{"formula": "m-hafnia", "case": "native hafnium interstitial (Hf_i), charge +1, spin 1/2, about C1 symmetry, nucleus: O with 4 Hf at 2.12 to 2.23 Å, 4.66 Å from the atom with the most spin", "xc": "PBEsol on HSE06 geometries", "isotropic hyperfine interaction with the oxygen-17 nucleus [MHz]": -4.24, "oxygen-17 anisotropic hyperfine constant b, defined by A∥ = a + 2b [MHz]": -1.65, "electric quadrupole interaction constant eQV_zz/h of O-17 [MHz]": -0.56, "Voronoi spin population of the atom [electrons]": 0.014}
{"formula": "α-quartz silica", "case": "vacancy-hydrogen pair (V_Si–H_i), charge -2, spin 1/2, about C1 symmetry, nucleus: O with 1 Si at 1.64 Å, with the most spin", "xc": "DD-PBE0 on HSE06 geometries", "isotropic hyperfine interaction with the oxygen-17 nucleus [MHz]": -58.2, "oxygen-17 anisotropic hyperfine constant b, defined by A∥ = a + 2b [MHz]": -139, "electric quadrupole interaction constant eQV_zz/h of O-17 [MHz]": -14.1, "Voronoi spin population of the atom [electrons]": 0.915}
{"formula": "InGaZnO4", "sg": "P2/m", "case": "Mg on Zn's site next to interstitial O, Ga and Zn ordered in rows, charge +1, spin 1/2, about Cs symmetry, nucleus: O with 1 O at 1.33 Å, 1 Mg at 2.12 Å and 1 In at 2.23 Å, part of the defect and with the most spin, mean of 2 alike", "xc": "HSE06", "isotropic hyperfine interaction with the oxygen-17 nucleus [MHz]": -40.7, "oxygen-17 anisotropic hyperfine constant b, defined by A∥ = a + 2b [MHz]": -83.5, "Voronoi spin population of the atom [electrons]": 0.462, "local s-channel spin population (PAW-sphere projection) [electrons]": 0.008, "site-projected net spin of p character (PAW sphere) [electrons]": 0.393}
{"formula": "alpha-aluminum oxide", "case": "silicon-hydrogen pair (Si_Al–H_i), charge -1, spin 1/2, about C3 symmetry, nucleus: O with 1 Si at 1.80 Å and 3 Al at 1.87 to 1.96 Å, 1.8 Å from the atom with the most spin, mean of 3 alike", "xc": "PBEsol on HSE06 geometries", "isotropic hyperfine interaction with the oxygen-17 nucleus [MHz]": -99.5, "oxygen-17 anisotropic hyperfine constant b, defined by A∥ = a + 2b [MHz]": -9.86, "electric quadrupole interaction constant eQV_zz/h of O-17 [MHz]": 2.48, "Voronoi spin population of the atom [electrons]": 0.068}
{"formula": "HfZrO4", "sg": "Pc", "case": "Cu on Hf's site, polar orthorhombic phase, Hf and Zr in alternate (001) planes, charge -1, spin 1, about C1 symmetry, nucleus: O with 1 Cu at 2.07 Å, 2 Zr at 2.14 to 2.28 Å and 1 Hf at 2.25 Å, 2.07 Å from the atom with the most spin", "xc": "HSE06", "isotropic hyperfine interaction with the oxygen-17 nucleus [MHz]": -23.0, "oxygen-17 anisotropic hyperfine constant b, defined by A∥ = a + 2b [MHz]": -10.7, "electric quadrupole interaction constant eQV_zz/h of O-17 [MHz]": -2.73, "quadrupole asymmetry parameter": 0.49, "Voronoi spin population of the atom [electrons]": 0.122, "local s-channel spin population (PAW-sphere projection) [electrons]": 0.006}
{"formula": "monoclinic zirconium dioxide", "sg": "P2_1/c, No. 14", "case": "nitrogen-vacancy pair (N_O–V_O), charge 0, spin 1/2, on the O site with 4 Zr at a mean 2.21 Å and the O site with 3 Zr at a mean 2.09 Å, about C1 symmetry, nucleus: O with 3 Zr at 2.06 to 2.15 Å, 3.61 Å from the atom with the most spin", "xc": "PBEsol on HSE06 geometries", "isotropic hyperfine interaction with the oxygen-17 nucleus [MHz]": -7.44, "oxygen-17 anisotropic hyperfine constant b, defined by A∥ = a + 2b [MHz]": -2.30, "electric quadrupole interaction constant eQV_zz/h of O-17 [MHz]": 0.74, "Voronoi spin population of the atom [electrons]": 0.038}